Within r2SCAN, ScMnPt2 in P4/mmm (-1.2% biaxial strain in the (001) plane) is found to have an average DOS within approximately ±0.2 eV of the Fermi level of 0.274 states/eV per atom, an average electron speed at the Fermi level of 5.813 10⁵ m/s, a near-EF spin polarization of -55.03 % and a max. atomic spin moment ms of 3.981 Bohr magnetons.
Within r2SCAN+D3(BJ), Ni2S3 in R-3m (at 4.5 GPa) is found to have an average DOS within approximately ±0.2 eV of the Fermi level of 0.325 states/eV per atom.
Sc2Fe3Ir in R-3m (spins up-up-down) was studied in v2-sregTM, where its average DOS within approximately ±0.2 eV of the Fermi level equals 0.794 states/eV per atom, its near-EF spin polarization equals -23.51 % and its max. atomic spin moment ms equals 1.851 Bohr magnetons.
Within r2SCAN, Cd6LaSc in P4/mmm (+1.6% biaxial strain in the (001) plane, other dimensions held) is found to have an average DOS within approximately ±0.2 eV of the Fermi level of 0.393 states/eV per atom, a strain energy of 3.767 meV/atom and an average in-plane normal stress (+ tensile, − compressive) of 1.947 GPa.
cubic Laves phase UAl2 (+1.6% uniaxial strain along [001]) was studied in WC, where its average DOS within approximately ±0.2 eV of the Fermi level equals 1.756 states/eV per atom, its near-EF spin polarization equals 35.95 % and its max. atomic spin moment ms equals 1.961 Bohr magnetons.
Within PBEsol, La2PdAgO6 in R-3 is found to have an average DOS within approximately ±0.2 eV of the Fermi level of 0.728 states/eV per atom.
Hf3Si in Pmmn (on the lattice of Ti3Si) was studied in r2SCAN, where its average DOS within approximately ±0.2 eV of the Fermi level equals 0.454 states/eV per atom.
La2Sc4P2S in Cm was studied in HSE12s, where its average DOS within approximately ±0.2 eV of the Fermi level equals 0.688 states/eV per atom.